Simulation summary

According to HSE06, interstitial C in zinc-blende SiGe in F-43m (an ordered alloy, in its lowest form at each charge) (remark: not checked against measurements) has a ΔE_form at ε_vol = -1.5% (hydrostatic), q = +1, EF at VBM of 87 meV, a ΔE_form at ε_vol = +1.5% (hydrostatic), q = +1, EF at VBM of -85 meV, a ΔEf at -2% biaxial strain in the (001) plane, lowest-energy defect orientation, q = +1, EF = E_VBM of -75 meV, a ΔEf at +2% biaxial strain in the (001) plane, lowest-energy defect orientation, q = +1, EF = E_VBM of -140 meV, a formation energy at -1% strain under [110] uniaxial stress relative to the unstrained crystal, charge state +1, energetically most favourable orientation, Fermi level at the valence band maximum of -27 meV and a formation energy at +1% strain under [110] uniaxial stress relative to the unstrained crystal, charge state +1, energetically most favourable orientation, Fermi level at the valence band maximum of -35 meV.
According to LAK on r2SCAN geometries, a Zn atom (neighbours O at 1.88 and 1.96 Å; H at 1.59 Å; nearest metal Zn at 2.66 Å; 1.59 Å from the defect) at an O vacancy holding two H (charge +2; as one H on metal and a hydroxyl; the missing O was bonded to 1 In and 2 Zn; nearest metals Zn at 1.9 Å, In at 2.2 Å, Zn at 2.4 Å, In at 3.1 Å and Zn at 3.6 Å) in amorphous In-Ga-Zn-O (In:Ga:Zn = 2:1:3) (remark: such values missed their lab check; a learned potential made the glass) has a ⁶⁷Zn quadrupole coupling C_Q (eQV_zz/h) of 54.3 MHz and an asymmetry ηQ of the quadrupole coupling tensor of 0.42.
According to RPBE//rev-vdW-DF2, Al(CH₂CHCH₂)(C₂H₅)(ads) → Al(CH₂CHCH₂)(ads) + C₂H₅(ads) on mixed-terminated (Al/Ni) NiAl(110) has an activation energy from the adsorbed reactant of 0.83 eV.
At the r2SCAN+rVV10 level, Hf₀.₅Zr₀.₅O₂:Ti (Pca2₁, Ti on 6.25% of cation sites) (epitaxially strained to the (001) plane of the polar phase at 0% biaxial strain, in its own lowest-energy orientation, single Hf₁₅Zr₁₅Ti₂O₆₄ SQS) shows a mean Bader charge on Ti atoms of 2.36 e, a mean Bader charge on Hf atoms of 2.73 e, a mean Bader charge on Zr atoms of 2.69 e and a mean Bader charge on O atoms of -1.34 e.
At the ωB97M-V/SMD//B3LYP-D4 level, the second transition state in the aqueous cleavage of the Si-O bond of Si(OH)3-OSiH3 (a cluster model of SiO2) by water (helped by acetic acid) (3 further explicit waters, etchant at 1 mol/L, associative path; at this point: H transfer) shows a Wiberg bond index of the Si–O bond to the leaving group of 0.55, a net atomic charge of the silicon centre from intrinsic atomic orbitals of 1.87 e and a net atomic charge of the leaving O from IAO population analysis of -1.02 e.
At the scalar-relativistic r2SCAN level, an isolated pair of neutral Na and Sc atoms (lowest electronic state found) shows an E_HOMO at R = 0.9 Å of -3.80 eV, an E_HOMO at R = 1 Å of -3.16 eV, an E_HOMO at R = 1.1 Å of -2.73 eV, an E_HOMO at R = 1.2 Å of -2.49 eV, an E_HOMO at R = 1.3 Å of -2.29 eV and an E_HOMO at R = 1.4 Å of -2.57 eV.
According to RPBE on r2SCAN geometries, an additional gold atom in the amorphous TiSi matrix (geometry-optimized from the largest cavities, site average) (remark: the same calculation in r2SCAN missed its lab check; a learned potential made the glass; single hops understate the barrier to diffusion) has a migration barrier of the lowest-energy single hop, relative to its starting site of 0.88 eV and an E_sol(TS) of the lowest-barrier hop, ref. bulk Au of 1.37 eV.
According to detailed balance with unit sticking on RPBE//rev-vdW-DF2, AlH2(N(CH3)2) adsorbed on Al-terminated γ-TiAl(110) (remark: the same calculation in rev-vdW-DF2 missed its lab check on binding energies) has a log10(k_des/s⁻¹) at 200 °C of 3.0, a log10(k_des/s⁻¹) at 300 °C of 5.6 and a log10(k_des/s⁻¹) at 400 °C of 7.4.
At the LAK on r2SCAN geometries level, a Ga atom (neighbours O at 1.88, 1.92 and 1.93 Å; nearest metal Ga at 3.06 Å; 1.87 Å from the defect) with the most spin in its sphere at an O vacancy (charge +1; the missing O was bonded to 3 Ga; nearest metals Ga at 1.9 Å, Ga at 2.4 Å, Ga at 3.0 Å, Ga at 3.2 Å and Ga at 3.7 Å) in glassy Ga₂O₃ (remark: not checked against measurements; a learned potential made the glass; the isotropic part lacks core polarization; this form is never the stable one in HSE06) shows a ⁶⁹Ga isotropic HFC constant of 4054 MHz, a ⁶⁹Ga hyperfine tensor eigenvalue closest to zero of 3970 MHz, a principal ⁶⁹Ga HFCC (middle in magnitude) of 3973 MHz and a principal ⁶⁹Ga hyperfine coupling constant of largest magnitude of 4218 MHz.
According to optB88-vdW//rev-vdW-DF2, SiI₃CH₂CHCH₂* dissociation to SiI₂CH₂CHCH₂* + I* on Si-terminated IrSi(011) (cell axes ordered b < a < c) (remark: not checked against measurements) has a ΔE of reaction with adsorbates at infinite separation of -1.88 eV.
At the detailed balance with unit sticking on optB88-vdW//rev-vdW-DF2 level, atomic Cl adsorbed on Ni-terminated δ-Ni2Si(100) (axes b < a < c) (remark: the same calculation in rev-vdW-DF2 missed its lab check on binding energies) shows a log10(k_des/s⁻¹) at 200 °C of -22.6, a log10(k_des/s⁻¹) at 300 °C of -16.1 and a log10(k_des/s⁻¹) at 400 °C of -11.6.
At the harmonic transition-state theory on optB88-vdW//rev-vdW-DF2 level, the elementary step Ti(C₂H₅)(CH₃)Cl₂(ads) + H(ads) → Ti(CH₃)Cl₂(ads) + C₂H₆(ads) on the Al-terminated (110) surface of Al₃Ti (remark: the same calculation in rev-vdW-DF2 missed its lab check on barriers) shows a log10 of the forward rate constant in s⁻¹ at 200 °C, per site at unit coverages of 4.5, a log10 of the forward rate constant in s⁻¹ at 300 °C, per site at unit coverages of 6.1, a log10 of the forward rate constant in s⁻¹ at 400 °C, per site at unit coverages of 7.2 and a log10 of the backward rate constant in site⁻¹ s⁻¹ at 300 °C and unit coverages of 1.6.
According to ωB97M-V//ωB97X-D3(BJ), the gas-phase dissociative ionization e⁻ + CoCl2(OH2) → CoCl(OH2) + Cl⁺ + 2 e⁻ (remark: not checked against measurements) has a thermochemical threshold at 0 K of 16.74 eV.
At the HSE06 (partly with r2SCAN force constants) + T-matrix and Boltzmann transport level, a Ti dopant on an Al site in AlN (q = +1, defect density 1×10²⁰ cm⁻³, without phonon-carrier scattering, orientational average) (remark: the same calculation in r2SCAN missed its lab check on dopants that give free carriers; the defect's scattering is probably a little low) shows a reduction in lattice thermal conductivity at 300 K of 33 % and a thermal resistivity increment ΔW (300 K) of 1.4 m K/kW.
At the RPBE on rescaled r2SCAN geometries level, a freestanding [001]-oriented nanowire, 1.28 nm in diameter, of WSi₂ in I4/mmm, no. 139 (75 atoms per unit cell, composition W₂₅Si₅₀) (remark: this method missed its lab check on elements' work functions) shows a work function of 4.32 eV.
At the r2SCAN with half a core hole level, an O atom (of a hydroxyl; neighbours Ga at 1.95 Å (which has 4 O), In at 2.31 Å (5 O), In at 2.37 Å (5 O); H at 0.983 Å; 0.98 Å from the defect) at interstitial H (charge +1; as a hydroxyl; nearest metals Ga at 2.4 Å, Ga at 2.6 Å, In at 2.7 Å, In at 2.8 Å and In at 2.8 Å) in glassy InGaZnO₄ (spectrum broadened by 1 eV, photon energies calibrated using the experimental ZnO peak) (remark: such values missed their lab check; a learned potential made the glass) shows an oxygen K-edge XAS onset (0.25 Mb cross-section threshold) of 533.48 eV, an O K-edge XAS centroid (528–548 eV) of 540.17 eV, an E_peak (O K-edge XAS, peak 1 of 2) of 540.0 eV and an energy of the 2nd of 2 maxima in the oxygen K-edge X-ray absorption spectrum of 545.5 eV.